Simulation summary

Task: estimate the ωB97M-V//ωB97X-D3(BJ) result for gaseous TiCp(OH)⁺ (cation of: (cyclopentadienyl)(hydroxo)titanium).
Answer: ground-state spin multiplicity 2

Q: What does ωB97M-V//ωB97X-D3(BJ) give for gaseous Re(OH)3 (name: trihydroxorhenium)?
A: The ground-state spin multiplicity is 3.

Task: estimate the ωB97M-V//ωB97X-D3(BJ) result for gaseous H.
Answer: ground-state spin multiplicity 2

Q: What does ωB97M-V//PBE0-D3(BJ) give for gaseous AgH?
A: The ground-state spin multiplicity is 1.

Q: What does ωB97M-V//ωB97X-D3(BJ) give for gaseous MoCpCl(CO)2?
A: The ground-state spin multiplicity is 1.

Q: What does ωB97M-V//ωB97X-D3(BJ) give for gaseous GeH3?
A: The ground-state spin multiplicity is 2.

Q: What does ωB97M-V//ωB97X-D3(BJ) give for gaseous NbH (name: niobium monohydride)?
A: The ground-state spin multiplicity is 5.

Q: What does ωB97M-V//PBE0-D3(BJ) give for gaseous RhCp(C2H4)2?
A: The ground-state spin multiplicity is 1.

Task: estimate the ωB97M-V//ωB97X-D3(BJ) result for gaseous Rh(OMe)3⁻ (anion of: trimethoxorhodium).
Answer: ground-state spin multiplicity 2

Q: What does ωB97M-V//ωB97X-D3(BJ) give for gaseous ReS3⁺ (cation of: rhenium trisulfide)?
A: The ground-state spin multiplicity is 1.

Task: estimate the ωB97M-V//ωB97X-D3(BJ) result for gaseous CH2=CF⁺ (cation of: 1-fluorovinyl radical).
Answer: ground-state spin multiplicity 1

Q: What does ωB97M-V//PBE0-D3(BJ) give for gaseous [Ag(iPr-fmd)]2 (iPr-fmd: N,N'-diisopropylformamidinato)?
A: The ground-state spin multiplicity is 1.

Q: What does ωB97M-V//ωB97X-D3(BJ) give for gaseous Mo(Me-amd)2⁺ (cation of: bis(N,N'-dimethylacetamidinato)molybdenum)?
A: The ground-state spin multiplicity is 4.

Q: What does ωB97M-V//ωB97X-D3(BJ) give for gaseous Ru(OAc)2⁻ (anion of: bis(acetato)ruthenium)?
A: The ground-state spin multiplicity is 2.

Task: estimate the ωB97M-V//ωB97X-D3(BJ) result for gaseous CBr2I⁻ (anion of: dibromoiodomethyl radical).
Answer: ground-state spin multiplicity 1

Task: estimate the ωB97M-V//ωB97X-D3(BJ) result for gaseous Ta(NtBu)(OH)2⁻ (anion of: (tert-butylimido)dihydroxotantalum).
Answer: ground-state spin multiplicity 1